Task: estimate the PBEsol result for a sheet of MoSe2 (+2.4% uniaxial strain in its plane, at right angles to a shortest lattice vector).
Answer: IP 5.41 eV

Q: What does PBEsol give for a sheet of GeSb2Se2Te2 (uniaxial ε = +2.25% along the shortest lattice translation) (remark: doubtful)?
A: The IP is 5.64 eV.

Q: What does rev-vdW-DF2 give for a sheet of magnesium aluminum sulfide MgAl2S4?
A: The IP is 5.33 eV.

Q: What does PBE give for a sheet of tungsten molybdenum oxide WMoO6 (+1.5% uniaxial strain along the shortest lattice vector, other dimensions fixed) (remark: doubtful)?
A: The IP is 8.11 eV.